Computed values

- atomic F adsorbed on Ir(111), with a quarter layer of O in fcc hollows (2×2), coverage 0.98 per nm²: r2SCAN+rVV10 minimum F-Ir distance between adsorbate F and surface Ir 1.94 angstrom